Simulation summary

Task: estimate the r2SCAN meta-GGA result for the (11-20) face of ordered In0.75Ga0.25N in R-3m, no. 166 (t_film = 6.4 Å).
Answer: average nearest-neighbor distance 2.104 Å, geometric slab thickness excluding atomic radii 4.987 Å and shortest interatomic distance d_min 1.899 Å